Computed values

Q: What does DFT (r2SCAN) give for Ca5Bi3O12 (space group P-62m, hexagonal)?
A: The shortest Bi–O bond length is 2.10 angstrom and the shortest Ca–O bond length is 2.31 angstrom.